{"formula": "BaCaC2O6", "sg": "P21/m", "case": "(010) surface, 10.4 Å film", "xc": "DFT (r2SCAN)", "mean nearest-neighbor separation [Å]": 1.520, "height difference between the highest and lowest nuclei in the film [Å]": 9.934, "shortest nearest-neighbor distance [Å]": 1.261}
{"formula": "Mg-La-Ga-Al compound MgLaGa2Al", "sg": "I-4m2, No. 119", "case": "neutral point defect La_Mg, 25-atom host supercell", "xc": "hybrid DFT (HSE06)", "D(E) averaged from about 0.4 eV below to about 0.4 eV above E_F [states/eV per atom]": 0.404}
{"formula": "Zr4CuSe4S4", "sg": "F-43m", "case": "(001) surface, 5.2 Å film", "xc": "DFT (r2SCAN)", "vacuum work function [eV]": 4.1}
{"formula": "Sr2BeP2 (strontium beryllium phosphide)", "sg": "Cmc21, No. 36", "xc": "PET-OMAD-S (machine-learned potential)", "mean atomic volume [Å³/atom]": 24}
{"formula": "(11-20)-oriented ordered Cd0.75Zn0.25S surface", "sg": "R3m, No. 160", "case": "4.0 Å thick film", "xc": "BEEF-vdW", "remark": "doubtful: it includes the strain energy of another functional's geometry", "surface formation energy [J m⁻²]": 0.3}
{"formula": "La-Ni-Pt-Ga compound LaNiPt3Ga6", "sg": "P-6m2, No. 187", "xc": "DFT-PBEsol", "mean atomic volume [Å³/atom]": 16}
{"formula": "LaHCl2", "sg": "R3m", "case": "neutral La vacancy, 28-atom cell", "xc": "r2SCAN+D3(BJ)", "total spin moment per cell [Bohr magnetons]": 1}
{"formula": "La4SbTe7", "sg": "P-4m2, No. 115", "xc": "r2SCAN+rVV10", "remark": "doubtful", "D(E) averaged from about 0.4 eV below to about 0.4 eV above E_F [states/eV per atom]": 0.178}
{"formula": "cesium selenide", "case": "(010)-oriented film, approx. thickness 10 Å, Rb instead of the outermost Cs", "xc": "HSEsol", "ionization potential (IP) [eV]": 3.5}
{"formula": "TiNb5Al2C4 (titanium niobium aluminum carbide)", "sg": "P-3m1, No. 164", "case": "neutral point defect Ti_Al, 48 atoms per supercell, pure elements as reference", "xc": "hybrid DFT (HSE06)", "remark": "doubtful: it includes the strain energy of another functional's geometry", "formation energy E_f [eV]": 1.0}
{"formula": "Zr2TiS6", "case": "neutral Zr vacancy in a sheet, 27-atom cell, from the pure elements", "xc": "DFT-PBEsol", "formation energy E_f [eV]": 6.4}
{"formula": "MgMoN2 (magnesium molybdenum nitride)", "sg": "P63/mmc, No. 194", "case": "point defect As_Mg, 1-in-8 replacement", "xc": "hybrid DFT (HSE06)", "calculated largest spacing between adjacent energy levels near the Fermi level [eV]": 1.097, "calculated gap between the highest occupied and lowest unoccupied levels [eV]": 0.000}
{"formula": "Sr2TaNbO7 (strontium tantalum niobium oxide)", "sg": "Amm2, No. 38", "xc": "DFT (r2SCAN)", "average distance between Nb and its 6 nearest neighbours [Å]": 2.000}
{"formula": "double perovskite ScCa2SbO6", "case": "point defect Bi_Sb, 1-in-4 replacement", "xc": "hybrid DFT (HSE06)", "calculated largest spacing between adjacent energy levels near the Fermi level [eV]": 4.186, "calculated gap between the highest occupied and lowest unoccupied levels [eV]": 4.186}
{"formula": "Nb-Mn-Rh compound Nb2Mn3Rh", "sg": "P63/mmc, No. 194", "xc": "DFT (r2SCAN)", "lattice parameter a [Å]": 4.746, "c lattice constant [Å]": 8.301}
{"formula": "Y-Fe-Al compound YFeAl4", "sg": "Pmma, No. 51", "case": "point defect Ti_Y, 1-in-4 replacement", "xc": "DFT (r2SCAN)", "substitution energy [eV]": 1.4}
{"formula": "Sc-Ni-Ga compound ScNiGa2", "sg": "Cmcm, No. 63", "case": "(0 1 0) surface, 18.9 Å thick film", "xc": "hybrid DFT (HSE06)", "vacuum work function [eV]": 3.3}
{"formula": "IrGe4 (iridium germanide)", "sg": "P3121, No. 152", "case": "point defect Ru_Ir, 1-in-6 replacement", "xc": "BLYP", "D(E) averaged from about 0.4 eV below to about 0.4 eV above E_F [states/eV per atom]": 0.266}
{"formula": "Ba4SrZn5", "sg": "P4/mmm", "case": "(101) surface, 11.6 Å film", "xc": "DFT-PBEsol", "vacuum work function [eV]": 2.9}
{"formula": "NiCuAl2", "sg": "P4/mmm", "case": "(110) surface, 4.1 Å film", "xc": "DFT (r2SCAN)", "vacuum work function [eV]": 4.8}
{"formula": "Al3Ga2BAs6", "sg": "Pm, No. 6", "case": "neutral point defect V_Ga (site 1 of 2), 24-atom host supercell", "xc": "MS-PBEl", "remark": "doubtful: the cell, or its vacuum, may be too small for this result", "calculated largest spacing between adjacent energy levels near the Fermi level [eV]": 1.140}
{"formula": "ordered Sc0.5Al0.5N", "sg": "P2/m, No. 10", "case": "neutral point defect V_Al (site 1 of 2), 48 atoms per supercell, pure elements as reference", "xc": "hybrid DFT (HSE06)", "remark": "doubtful: it includes the strain energy of another functional's geometry", "formation energy E_f [eV]": 9.2}
{"formula": "Au8ZnAl2", "sg": "P-1", "xc": "DFT (r2SCAN)", "D(E) averaged from about 0.4 eV below to about 0.4 eV above E_F [states/eV per atom]": 0.230}
{"formula": "Ca2ZnO3 (calcium zinc oxide)", "sg": "Cmc21, No. 36", "case": "(1 0 0) surface, 11.2 Å thick film", "xc": "DFT (LDA)", "calculated direct band gap [eV]": 2.175}